DFT results

Formula & Space group & System & Method & Remark & Result \\
\hline
ZrNi2Si2 & I4/mmm & on the lattice of TaNi2Si2 & HSE06 & - & lowest zone-centre optic mode frequency (negative when imaginary) 179.5 1/cm \\
GePTe$_3$ & R$\bar{3}$ & biaxially strained by -1.5% in the (0001) plane & rVV10 & - & lowest zone-centre optic mode frequency (negative when imaginary) 33.47 1/cm \\
Nb2Fe & P-3m1 & - & HSE12s & doubtful: a missing or small moment may come from starting with too little spin, or none & lowest zone-centre optic mode frequency (negative when imaginary) 186.3 1/cm \\
BaCaMg$_2$In$_2$ & P$\bar{3}$m1 & - & PBEsol & - & lowest zone-centre optic mode frequency (negative when imaginary) 61.96 1/cm; phonon contribution to the basal-plane electrical resistivity at 300 K 38.88 uOhm cm; ρ$_{ph}$(300 K) along c 49.79 uOhm cm; dimensionless electron–phonon coupling λ$_{el}$-ph 0.358; mean free path of electrons at 300 K 6.261 nm \\
In$_6$As$_5$N & P31m & - & CHGNet 0.3.0+D3(BJ) (machine-learned potential) & - & lowest zone-centre optic mode frequency (negative when imaginary) 17.26 1/cm \\
K2PbGeBr6 & R3 & at 1.5 GPa & LDA & - & lowest zone-centre optic mode frequency (negative when imaginary) 37.44 1/cm \\
BaFe2Sb2 & I4/mmm & - & PET-OMat-S (machine-learned potential) & not the ground state & lowest zone-centre optic mode frequency (negative when imaginary) 76.34 1/cm \\
Ca2SeTe & R3m & - & r2SCAN & - & lowest zone-centre optic mode frequency (negative when imaginary) 31.56 1/cm; direction-averaged lattice contribution to the thermal conductivity at 300 K 3.140 W/m·K; lattice thermal conductivity perpendicular to the c axis at 300 K 3.616 W/m·K; κ$_L$,c(300 K) 2.189 W/m·K; orientation-averaged phonon thermal conductivity at 300 K for isotopically pure material 3.193 W/m·K \\
NaC$_2$O$_2$ & C2/m & - & PBEsol & - & lowest zone-centre optic mode frequency (negative when imaginary) 88.08 1/cm; average electronic part of the relative permittivity 2.655; static refractive index n(0) averaged over directions 1.629 \\
ZrTaMo$_2$Ge$_2$ & P4mm & - & PBEsol & - & lowest zone-centre optic mode frequency (negative when imaginary) 92.18 1/cm \\
Fe$_3$Al$_2$Ge & P$\bar{3}$m1 & - & PBEsol & - & lowest zone-centre optic mode frequency (negative when imaginary) 182.7 1/cm \\
ZrRu$_2$Si & Fm$\bar{3}$m & 1.5 GPa & r2SCAN & - & lowest zone-centre optic mode frequency (negative when imaginary) 222.2 1/cm; direction-averaged lattice contribution to the thermal conductivity at 300 K 16.78 W/m·K; orientation-averaged phonon thermal conductivity at 300 K for isotopically pure material 19.08 W/m·K \\
Al$_5$PAs$_4$ & I$\bar{4}$ & - & GFN1-xTB (tight binding) & - & lowest zone-centre optic mode frequency (negative when imaginary) 88.58 1/cm \\
B19 VPt & Pmma & -0.8% uniaxial strain along [010] & PBEsol & - & lowest zone-centre optic mode frequency (negative when imaginary) 95.63 1/cm \\
CsHBrI & Pm & - & r2SCAN & - & lowest zone-centre optic mode frequency (negative when imaginary) 27.01 1/cm; average electronic part of the relative permittivity 2.646; static refractive index n(0) averaged over directions 1.627 \\
Ba$_2$PdH$_4$ & I4/mmm & - & HSE06 & - & lowest zone-centre optic mode frequency (negative when imaginary) 68.22 1/cm \\
CuInAl$_3$GaO$_8$ & R3m & biaxially strained by -1% in the (0001) plane & PBEsol & - & lowest zone-centre optic mode frequency (negative when imaginary) 85.79 1/cm \\
ZrTiSb & P4/nmm & - & PBEsol & - & lowest zone-centre optic mode frequency (negative when imaginary) 71.74 1/cm; phonon contribution to the basal-plane electrical resistivity at 300 K 18.93 uOhm cm; ρ$_{ph}$(300 K) along c 54.44 uOhm cm; dimensionless electron–phonon coupling λ$_{el}$-ph 0.221; mean free path of electrons at 300 K 7.306 nm \\
Zr$_6$PdIn & Pm$\bar{3}$ & - & HSE06 & - & lowest zone-centre optic mode frequency (negative when imaginary) 96.30 1/cm \\
Cd$_2$Sn$_2$BiAs$_3$ & C2 & - & PET-OMat-S+D3(BJ) (machine-learned potential) & - & lowest zone-centre optic mode frequency (negative when imaginary) 29.34 1/cm \\
Ba3MgO & Pm-3m & -1% biaxial strain in the (001) plane & SOGGA & - & lowest zone-centre optic mode frequency (negative when imaginary) 36.75 1/cm \\
CaAg$_3$Ga$_2$ & Cmmm & +2% biaxial strain parallel to (001), zero out-of-plane strain & HSE06 & - & lowest zone-centre optic mode frequency (negative when imaginary) 50.15 1/cm \\
In$_4$P$_3$As & P3m1 & +2.4% [0001] uniaxial strain, lateral dimensions fixed & HSE06 & - & lowest zone-centre optic mode frequency (negative when imaginary) 43.09 1/cm \\
S & Cmme & 2 GPa & LDA & - & lowest zone-centre optic mode frequency (negative when imaginary) 97.28 1/cm \\
C15 TiCo2 & Fd-3m & +2% biaxial strain in the (110) plane & HSE06 & - & lowest zone-centre optic mode frequency (negative when imaginary) -110.0 1/cm \\
Pb$_3$Sn$_3$S$_2$Se$_4$ & P$\bar{3}$m1 & uniaxial [1$\bar{1}$00] strain of +1.5% & PBEsol & - & lowest zone-centre optic mode frequency (negative when imaginary) 29.58 1/cm \\
CaAgYZn & P4mm & - & PBEsol & - & lowest zone-centre optic mode frequency (negative when imaginary) 91.15 1/cm; phonon contribution to the basal-plane electrical resistivity at 300 K 27.68 uOhm cm; ρ$_{ph}$(300 K) along c 40.12 uOhm cm; dimensionless electron–phonon coupling λ$_{el}$-ph 0.340; mean free path of electrons at 300 K 5.769 nm \\
Sn$_4$ZrS$_9$Te & P3m1 & - & r2SCAN+D3(BJ) & - & lowest zone-centre optic mode frequency (negative when imaginary) 13.37 1/cm \\
In$_3$GaAlAs$_5$ & Cm & at the lattice parameters of In$_3$GaAlP$_5$ & PBEsol & - & lowest zone-centre optic mode frequency (negative when imaginary) 31.26 1/cm \\
Sc$_3$Se$_2$O$_2$ & C2/m & - & r2SCAN & - & lowest zone-centre optic mode frequency (negative when imaginary) 95.55 1/cm \\
RaMgSbH & P3m1 & - & PBEsol & - & lowest zone-centre optic mode frequency (negative when imaginary) 80.84 1/cm; average electronic part of the relative permittivity 9.221; static refractive index n(0) averaged over directions 3.037 \\
Cs$_3$TaS$_4$ & I$\bar{4}$3m & at the lattice parameters of Tl$_3$TaS$_4$ & r2SCAN & - & lowest zone-centre optic mode frequency (negative when imaginary) 46.55 1/cm; average electronic part of the relative permittivity 4.151; static refractive index n(0) averaged over directions 2.037; double refraction (n$_e$ − n$_o$) 0.000 \\